Computed values

Crystal; Functional; Remark; Migration barrier of the interstitial N [eV]
volume diffusion of nitrogen in rhodium; RPBE; the same calculation in r2SCAN missed its lab check; 1.13